Computed values

| crystal | space group | case | theory | remark | local moment on the N atom (charge +2, in its PAW sphere) [μB] |
|---|---|---|---|---|---|
| B-niobium(V) oxide | C2/c | N_O, on the 8f site with 2 Nb neighbours at a mean 1.94 Å | r2SCAN meta-GGA | this charge state isn't settled | 0.40 |